{"compound": "Al4CuNi5", "space_group": "P4/mmm, No. 123", "system": "(110) face, 8.1 Å film", "method": "r²SCAN", "work function [eV]": 4.81}
{"compound": "Hf2NiCu3Ga2", "space_group": "P3m1", "system": "(11-20) surface, 4.1 Å film", "method": "r²SCAN", "work function [eV]": 4.33}
{"compound": "NiTiBaAs2", "space_group": "I-4m2, No. 119", "system": "(100) face, 12.0 Å film", "method": "vdW-DF-cx", "work function [eV]": 3.46}
{"compound": "CuNb2C", "space_group": "P6_3/mmc, No. 194", "system": "(11-20) face, 4.7 Å film", "method": "GGA-PBEsol", "work function [eV]": 3.73}